HSEsol run on Fr3At2IBr3Cl3 (space group Cm) (remark: doubtful: it includes the strain energy of another functional's geometry) finished: excess enthalpy over a mechanical mixture of R3m FrIBrCl and R3m FrAtBrCl = 0.119 meV per atom